1. tetragonal SnCO₄ (I4̄, tetragonal), (001) biaxial strain, ε = -1.2%: DFT-PBE out-of-plane strain ε⊥ for the (001) orientation 1.840 %
2. monoclinic Mg₃In₃Si₂ (Pm, monoclinic), (001) biaxial strain, ε = -3.6%: DFT-PBE out-of-plane strain ε⊥ for the (001) orientation 3.306 %
3. tetragonal HfZrO₄ (P4̄m2, tetragonal), (001) biaxial strain, ε = -1%: DFT-PBE out-of-plane strain ε⊥ for the (001) orientation 0.447 %
4. defect chalcopyrite CdGa₂Se₄, (001) biaxial strain, ε = +1.5%: DFT (r2SCAN) out-of-plane strain ε⊥ for the (001) orientation -1.781 %
5. tetragonal Fe₈Co₇Ni (P4/mmm, tetragonal), (001) biaxial strain, ε = +2%: DFT-PBE out-of-plane strain ε⊥ for the (001) orientation -2.355 %
6. tetragonal Pd₃Ni₄Ge₄Si (I4mm, tetragonal), (001) biaxial strain, ε = -1%: DFT (r2SCAN) out-of-plane strain ε⊥ for the (001) orientation 0.892 %
7. tetragonal Ba₂AlTaO₆ (P4/mmm, tetragonal), (001) biaxial strain, ε = -1%: DFT-PBEsol out-of-plane strain ε⊥ for the (001) orientation 0.938 %
8. GdRu4Ga8 (I4/mmm), +3% biaxial strain in the (001) plane: DFT-PBEsol out-of-plane strain ε⊥ for the (001) orientation -3.687 %
9. KNi2Se2 (I4/mmm), +1% biaxial strain in the (001) plane: DFT-PBEsol out-of-plane strain ε⊥ for the (001) orientation -1.455 %
10. tetragonal Ti₂Rh₃Co₃ (P4̄m2, tetragonal), (001) biaxial strain, ε = +1.5%: DFT-PBE out-of-plane strain ε⊥ for the (001) orientation -1.626 %
11. tetragonal MgPb (P4/mmm, tetragonal), (001) biaxial strain, ε = +2.4%: DFT-PBE out-of-plane strain ε⊥ for the (001) orientation -4.530 %
12. KGdCr2O6 (P4/mmm), -4.5% biaxial strain in the (001) plane: DFT-PBE out-of-plane strain ε⊥ for the (001) orientation 4.987 %